First-principles data

According to r2SCAN+rVV10, a surface O atom (bonded to 2 Ta, and to Al of the adsorbate; 2.2 Å below the adsorbate-free surface's top heavy atom) beside the adsorbed product of the step O-H* + O-AlMe(OiPr)* → (O)2Al(OiPr)* + CH4 (earlier: AlMe2(OiPr) monomer binds at O-H and loses Me as CH4) on a-Ta₂O₅ (4.7 OH/nm²) (coverage 0.79 per nm²) (remark: one small patch, and a learned potential made the glass; the surface is metastable, as it has a lower form; the product may have lower forms) has a min. O-Ta bond distance of 2.05 angstrom, an O-Ta bond length (max) of 2.07 angstrom and an interatomic distance of the O-Al bond (substrate to adsorbate) of 1.77 angstrom.